[band alignment (HSE06, as a correction to r2SCAN+rVV10)] SrZrO3 (Pnma), (010) surface (remark: from the mean of two faces 1.6 eV apart; about 1.6 eV less on a face of like energy): HSE06 conduction band offset at the most stable surface relative to Si = 3.83 eV